The initial uptake of bis(ethylcyclopentadienyl)ruthenium with no inhibitor on amorphous MoO3 with 4.1 OH per nm² (a model of molybdenum's native oxide) versus methylated amorphous SiO2 (a model of SiOCH), with 2.8 Si-CH3 and 1.4 OH per nm² (precursor at 10 Pa) was studied in transition-state theory on HSE06-D3(BJ)//r²SCAN+rVV10 (no better than guessing on published processes) (remark: r2SCAN+rVV10 missed its lab check on sticking probabilities; first steps on ideal surfaces, not a film's selectivity; one patch of a glass that a learned potential made; the limits are for a further step that takes 1 s or no time; the slab may have a lower form; this approach missed its lab check on selectivity; uptake on SiOCH may be too high), where its lower bound on log10 of the oxidized Mo:SiOCH uptake-rate ratio at 150 °C equals 19.5, its lower bound on log10 of the oxidized Mo:SiOCH uptake-rate ratio at 250 °C equals 13.1, its upper estimate of the log10 relative uptake rate, surface-oxidized Mo versus SiOCH, at 150 °C equals 22.8 and its upper estimate of the log10 relative uptake rate, surface-oxidized Mo versus SiOCH, at 250 °C equals 18.4.